First-principles data

A substitutional titanium impurity at the zirconium site (Ti_Zr) in trigonal Zr2C (P-3m1) (12.5% Ti-doped) was studied in HSEsol, where its D(E) averaged from about 0.4 eV below to about 0.4 eV above EF equals 0.514 states/eV per atom. A substitutional niobium impurity at the zirconium site (Nb_Zr) in tetragonal Zr2Pd9Ge (P4/mmm) (1-in-4 replacement) was studied in DFT (r2SCAN), where its substitution energy E_sub equals 1.91 eV.